DFT results

Crystal & Case & Functional & Theoretical band gap [eV] \\
\hline
GeSb$_2$S$_4$ & nanosheet & HSE06@PBE & 0.55 \\